Simulation summary

Within DFT-PBEsol, NaAlS₂ [P3̄m1] is found to have an elastic modulus C33 of 117.3 GPa, an elastic modulus C44 of 28.84 GPa, a ν_VRH of 0.242, a longitudinal sound velocity v_l (polycrystalline) of 6.606 km/s, an isotropic aggregate V_S of 3.856 km/s and a Debye temperature from elastic constants of 487.3 K.